Li, thin (11-20)-oriented layer, thickness t ≈ 8 Å | LDA | density of electronic states g(E) within roughly 0.2 eV on either side of the Fermi level: 0.563 states/eV per atom
Cs2Pb2Cl3IBr2 (space group Pmm2) | r²SCAN | enthalpy of formation: -1.62 eV atom⁻¹
anti-NiAs-type NbN | GGA-PBEsol | density of electronic states g(E) within roughly 0.2 eV on either side of the Fermi level: 0.204 states/eV per atom | average Fermi velocity: 4.724 10⁵ m/s
tetragonal CaNi<sub>2</sub>As<sub>2</sub> (space group I4/mmm), (1 0 0) facet, 8.2 Å thick film | PW91 (remark: doubtful: it includes the strain energy of another functional's geometry) | surface energy γ: 0.91 J/m2